Simulation summary

Formula & Space group & Case & Method & E_strained − E_unstrained [meV/atom] & Mean biaxial stress (tension positive) [GPa] \\
\hline
Ga₄AlP₄As & Imm2 & -1.6% biaxial strain in the (010) plane & GFN1-xTB (tight binding) & 4.969 & -2.249 \\